Calculations on BaLaO6Ti2 (P4/mmm, #123) with SevenNet-0 (machine-learned potential) yield a V/N of 12.8 A^3/atom.
Calculations on In2NbVO8 (I-4) with GGA-PBEsol yield a V/N of 11.2 A^3/atom.
Calculations on FeMo2Ta3 (P4/mmm, #123) with EAM (force field) yield a V/N of 15.9 A^3/atom.
Calculations on TiCoNi4Al4 (Cm) with SevenNet-l3i5 (machine-learned potential) yield a V/N of 12.2 A^3/atom.
Calculations on As2GaIn3PSb (C2, #5) with r2SCAN meta-GGA yield a V/N of 27.8 A^3/atom.
With r2SCAN meta-GGA, we obtain for Co2Pt3Ni (P1) a V/N of 13.4 A^3/atom.
Calculations on Br5InRb2 (P4/mmm, #123) with B3LYP yield a V/N of 42.8 A^3/atom.
With HSE06 hybrid DFT, we obtain for NbO5Ta (Cm, #8) a V/N of 17.8 A^3/atom.